First-principles data

crystal  symmetry  case  theory  remark  result
GaAgAuSc  F-43m, cubic  (110) surface plane, 4.6 Å thick layer  GGA-PBEsol  -  theoretical bandgap energy 0.00 eV
Ga2TiZr2  P4/mbm, tetragonal  (100) surface plane, 3.5 Å thick layer  r²SCAN  -  mean nearest-neighbor separation 2.773 Å; film thickness measured between the outermost atomic centers 2.170 Å; shortest nearest-neighbor distance 2.741 Å
SnGe4S2Se3  R3m, rhombohedral  (11-20) surface plane, 5.9 Å thick layer  r²SCAN  doubtful: the cells may differ in a second way, such as a distortion that only some of them made, so their differences needn't come from the stated change  theoretical direct gap E_g,dir 0.761 eV
Sc4GeS2  P21/m  neutral Sc vacancy (next to 2 Ge, 3 S and 1 Sc), 28-atom cell, from the pure elements  r2SCAN+rVV10+SOC  doubtful: it includes the strain energy of another functional's geometry  formation energy 2.24 eV
HfZrNi2Ge2  Pmn21  -  HSE06  -  theoretical bandgap energy 0.00 eV
Al5NiHf  P4/mmm, tetragonal  neutral Ni self-interstitial, 28-atom host supercell, chemical potentials taken from the elemental phases  r2SCAN+rVV10  -  formation energy -0.55 eV
Pt4Rh  R-3m, rhombohedral  -  GGA-PBEsol  -  C33 422.2 GPa; C44 74.63 GPa; Poisson's ratio (Voigt–Reuss–Hill average) 0.367; speed of sound (longitudinal, polycrystalline) 4.497 km s⁻¹; transverse elastic wave velocity in the polycrystal 2.062 km s⁻¹; elastic Debye temperature θ_D 282.1 K
GaAu5Sc6  Cmmm, orthorhombic  (010) surface plane, 21.4 Å thick layer  r2SCAN+SOC  doubtful: it includes the strain energy of another functional's geometry  surface energy σ 1.20 J/m2